{"compound": "rhombohedral Ti2CN", "space_group": "R-3m", "system": "at 10 GPa", "method": "PET-OMat-S (machine-learned potential)", "volume [Å³ per atom]": 9.5}